Crystal & Space group & Theory & Result \\
\hline
EuB3C3 & Pm-3n & PBE & bulk modulus 236 GPa \\
I3 O1 W1 & P4$_{2}$/mnm, #136 & r²SCAN+U+rVV10 & energy of formation -0.7 eV/atom \\
Mn1 Mo2 O7 & P312, #149 & r2SCAN & volume 19 Å³/atom \\
SrRu2O6 & C2/m & r2SCAN & energy of formation -1.6 eV/atom \\